DFT results

| Crystal | Space group | Theory | Average volume per atom [Å³ per atom] |
|---|---|---|---|
| ordered Ga0.75Al0.25As | Amm2, orthorhombic | RPBE+D3 | 23.3 |